Computed values

crystal; system; method; remark; reaction threshold energy from thermochemistry at 0 K [eV]
gas-phase dissociative electron attachment e⁻ + i-C3F7I → CF3CICF3⁻ + F; parent molecule: heptafluoro-2-iodopropane; B2GP-PLYP-D3(BJ)//ωB97X-D3(BJ); not checked against measurements; 1.52
CdH⁺ + H + 2e⁻ channel in electron ionization of gaseous CdH₂; -; B2GP-PLYP-D3(BJ)//ωB97X-D3(BJ); not checked against measurements; 10.52
process RuF(OH)(g) + e⁻ → Ru(OH)(g) + F⁺(g) + 2e⁻; -; ωB97M-V//ωB97X-D3(BJ); not checked against measurements; 22.46
the gas-phase ion-pair formation e⁻ + Hf(NMe2)2(OH) → Hf(NMe2)2⁺ + OH⁻ + e⁻; -; PBE0-D3(BJ)//ωB97X-D3(BJ); not checked against measurements; 9.47
dissociative electron attachment to gas-phase IrI(CO)₃ yielding I⁻ and Ir(CO)₃; -; ωB97M-V//ωB97X-D3(BJ); not checked against measurements; 0.04
dissociative electron attachment to gas-phase ZrI₃ yielding I⁻ and ZrI₂; -; B2GP-PLYP-D3(BJ)//ωB97X-D3(BJ); not checked against measurements; 0.96
the gas-phase dissociative electron attachment e⁻ + BH2Me → BH2⁻ + CH3; -; r²SCAN-D4//ωB97X-D3(BJ); "not checked against measurements; a ground state's spin is unsure"; 3.72
gas-phase dissociative electron attachment e⁻ + C4F10 → n-C4F9⁻ + F; parent molecule: decafluorobutane; B2GP-PLYP-D3(BJ)//ωB97X-D3(BJ); not checked against measurements; 3.16
the gas-phase dissociative ionization e⁻ + GaBr3(NCMe) → GaBr3 + MeCN⁺ + 2 e⁻; NCMe: acetonitrile; r²SCAN-D4//ωB97X-D3(BJ); not checked against measurements; 12.52
gas-phase dissociative electron attachment e⁻ + InMe(OSiH3) → In(OSiH3) + CH3⁻; -; CCSD(T)//ωB97X-D3(BJ); not checked against measurements; 0.43
electron-induced ion-pair dissociation of gaseous TiCl₃(NC₄H₈) into the TiCl₃⁻ anion and a rearranged NC₄H₈⁺ cation; ligand: pyrrolidino; PBE0-D3(BJ)//ωB97X-D3(BJ); not checked against measurements; 6.25
free-electron attachment to gas-phase Bi(SH) producing the atomic bismuth anion and neutral SH; -; r²SCAN-D4//ωB97X-D3(BJ); not checked against measurements; 1.19